Computed values

formula & space group & system & functional & result \\
\hline
(100) tetragonal CaCu2GeS4 surface & I-42m & 11.6-Å-thick slab & DFT-HSE06 & average nearest-neighbor distance 2.299 Å; slab thickness d between the centres of the outermost atoms 11.33 Å; shortest interatomic distance 2.211 Å \\
ZrSnS4 & - & S_{Sn}^0 in a sheet, 36-atom simulation cell, with respect to the elemental phases & DFT-HSE06 & E_f 3.23 eV \\